Calculated properties

When Na2NbSe3 in P-1 is calculated with r2SCAN, the electron effective mass is 2.00 m_0. We ran r2SCAN+U+rVV10 on NaCrCl4 in C2/c and found that its d_NN(Cr–Cl) is 2.31 angstrom and its d_NN(Na–Cl) is 2.68 angstrom. We ran r2SCAN on Ta8NbW2 in C2/m and found that its optical absorption per unit volume of a small spherical particle in water between 400 and 700 nm is 15 μm²/μm³ and its optical absorption per unit volume of a small spherical particle in water between 700 and 1350 nm is 5.2 μm²/μm³. We ran r2SCAN on Ni3Co2La in Pmma, no. 51 (remark: metallic, and in good metals electrons carry most of the heat) and found that its Pugh ratio (K/G) is 2.08, its longitudinal sound velocity is 4.90 km/s, its transverse speed of sound is 2.65 km/s, its average sound velocity is 2.96 km/s, its Debye temperature θ_D is 363 K and its minimum phonon thermal conductivity is 0.96 W/(m·K). When PuLiCs2Cl6 in Fm-3m, no. 225 is calculated with r2SCAN+U, the average net Bader charge per Cs atom is 0.88 e, the average net Bader charge per Li atom is 0.92 e, the average net Bader charge per Pu atom is 2.04 e and the average net Bader charge per Cl atom is -0.79 e. We ran r2SCAN+U+rVV10 shifted to the HSE06 gap on MnTl2Cl6 in Fm-3m, no. 225 and found that its static refractive index n(0) is 2.25, its electronic part of the relative permittivity (ε_el) is 5.05, its refractive index at 589 nm is 2.57, its energy at which direct absorption first reaches 1 per micrometre is 2.12 eV, its calculated absorption onset relative to the band gap is 0.58 eV and its energy at which direct absorption first reaches 10 per micrometre is 2.52 eV. When Ba2Cu2SbO6 in C2/m is calculated with r2SCAN, the magnitude of m_s(Cu) with SOC is 0.33 Bohr magnetons and the spin contribution to the total magnetic moment with SOC is 1.00 μB per formula unit. When AlPd5Nb in P4/mmm, no. 123 is calculated with r2SCAN, the CIELAB lightness L* is 84, the CIELAB a* is -5, the CIELAB b* is 1 and the CIELAB chroma C* is 5. We ran r2SCAN on NaPb in I41/acd and found that its E_f is -0.27 eV atom⁻¹. When it is measured, the formation enthalpy is -45.9 kJ/mol (298 K). We ran r2SCAN+rVV10 on HfBr2Cl6 in C2/c, no. 15 and found that its abs(C_Q) for Br is 976 MHz and its highest-frequency Br NQR line is 488 MHz. We ran r2SCAN on Ta4ZrHf in F-43m, no. 216 and found that its optical absorption per unit volume of a small spherical particle in water between 400 and 700 nm is 9.4 μm²/μm³ and its optical absorption per unit volume of a small spherical particle in water between 700 and 1350 nm is 5.2 μm²/μm³. We ran r2SCAN+rVV10 on Ga2Tl2Te3 in C2/m, no. 12 and found that its g(E_F) is 0.014 per eV per atom.